compound; symmetry; system; theory; magnetization M [μB/atom]
CoTi3Si2; No. 58; (100) surface, 12.6 Å film; AM05; 0.1
Cu2RuY8; -; thin film exposing the (110) face, about 10 Å thick (on the ordered crystal's own axes), with La for the outermost Y; r2SCAN meta-GGA; 0.1
RhTaBaO6; No. 149; (11-20) surface, 5.3 Å film; DFT (PBEsol); 0.0
Hf2CrN3; Immm; -; HSEsol; 0.5